formula  system  method  remark  result
amorphous form of HfF₄  reaction Hf* + 4 F* + 2 NH3(g) → Hf vacancy + HfF4(NH3)2(g) at a top Hf atom (originally bonded to 6 F), 1.39 nm² cell  HSE06-D3(BJ)//r2SCAN+rVV10  not checked against measurements; one site of one small amorphous model  overall energy of reaction per atom etched 0.82 eV
non-crystalline SiO₂ with 4.1 surface OH per nm²  reaction O-H* + SiH3(NMe2) → O-SiH3* + HNMe2 (first ligand exchange), 1.45 nm² cell  ωB97M-V//r2SCAN+rVV10 with a CCSD(T) cluster correction  not checked against measurements; one patch of a glass that a learned potential made  precursor-state adsorption energy before reaction (negative = bound) -0.79 eV; energy of the separated products relative to the separated reactants -0.62 eV; product-complex energy relative to the separated reactants (products adsorbed, not yet desorbed) -1.25 eV; desorption energy of the gaseous product 0.63 eV
aqueous GeHF₂-SiH₃ + HF₂⁻ reaction (Ge–Si cleavage, SiGe cluster model)  3 further explicit waters, etchant at 1 mol/L, an alternative to the lowest path found, associative path  PBE0-D3(BJ)/SMD//B3LYP-D4  this method missed its lab check; rough, as a constrained structure stands in for a saddle; ωB97M-V's barriers for Ge and SiGe are far above those from measured etch rates  maximum Gibbs energy rise from the reactants or any minimum to a later transition state at 25 °C 148.9 kJ/mol
Al(C₂H₅)₃/RuAl(100) (Al-terminated)  -  rev-vdW-DF2  this method missed its lab check  surface binding energy of the adsorbate, Eb (negative if bound) -1.69 eV; formation energy w.r.t. Al(s) + CH₄(g) + H₂(g) 2.72 eV